[DFT-r2SCAN] diffusion of the Ti vacancy along the Σ3 (111)[1-10] symmetric tilt grain boundary in rock-salt TiN (remark: not checked against measurements): segregation energy of the defect from the TiN lattice interior (negative = trapped at the boundary) = 0.12 eV